## trititanium aluminide (0001) on NbIr(101)
r2SCAN+rVV10 results
work of separation: 5.11 J/m^2
shortest interfacial contact distance: 2.57 Å
work function of the film minus that of the substrate: 0.02 eV

## Fm-3m YSb(100) on I41/amd HfSiO4(110)
r2SCAN+rVV10 results
remark: this method failed a lab check: work of separation
work of separation: 0.76 J/m^2

## CuAl(001) on chromium nitride (100)
r2SCAN+rVV10 results
remark: this method failed a lab check: work of separation
work of separation: 2.04 J/m^2

## rhodium monotelluride (10-10) on cubic lanthanum oxide (110)
r2SCAN+rVV10 results
remark: this method failed a lab check: work of separation
work of separation: 0.72 J/m^2